Simulation summary

## zircon lutetium vanadate, P at the O position, 12.5% P doping
SCAN results
net spin magnetisation per cell: 1 μB
maximum site-projected spin moment: 0.347 μB

## α-ditantalum carbide
DFT (r2SCAN) results
lattice parameter a: 3.111 Å
c lattice constant: 4.941 Å
mass density: 14.99 g/cm³
mean NN distance: 2.189 Å
average bond length from Ta to its 3 closest atoms: 2.189 Å
expt.: a = 3.103, c = 4.938 Å (β, hexagonal), density 15.1 g/cm³ (298 K)

## Ca<sub>2</sub>Pd<sub>3</sub>Al<sub>4</sub>Ge (#115), Y at the Ca position, 1 out of 8
GAM results
remark: doubtful: it includes the strain energy of another functional's geometry
substitution energy: -1.19 eV

## PtAuGa<sub>2</sub> (#26)
WC results
electronic DOS in a window of about ±0.4 eV centered on the Fermi energy: 0.278 states/eV per atom